Computed values

* ordered Ga0.25Al1.75O3 [R-3, rhombohedral], (01-12) facet, terminated by a half layer of O over 4 O and 4 Al, from the bulk band edges: r2SCAN electron affinity (EA) 2.57 eV
* Ga2Si2O7 [P2_1/c, monoclinic], (100) facet, terminated by O over Ga, O and Si, from the bulk band edges: r2SCAN electron affinity (EA) 4.41 eV
* Sc3SbO7 [C222_1, orthorhombic], (011) facet, terminated by 3 O over O, from the bulk band edges: r2SCAN electron affinity (EA) 3.09 eV
* Ba4Bi2O9 [P-1], (10-2) surface, ending in O over Ba2Bi4O8, from the bulk band edges: r2SCAN electron affinity (EA) 3.67 eV
* La4N2Se3 [C2/c, monoclinic], (101) facet, terminated by N over LaSe, from the bulk band edges: HSE06 electron affinity (EA) 2.30 eV
* patrónite (vanadium tetrasulphide), (11-1) facet, terminated by 2 S over S, from the bulk band edges: r²SCAN+rVV10 electron affinity (EA) 3.87 eV
* wurtz-stannite MnCu2SiSe4, (110) facet, terminated by MnSe over CuSe, from the bulk band edges: r2SCAN electron affinity (EA) 3.86 eV
* half-Heusler PtDySb, (100) facet, terminated by a half layer of Pt over DySb, from the bulk band edges: HSE06 (remark: 4f levels left out) electron affinity (EA) 3.17 eV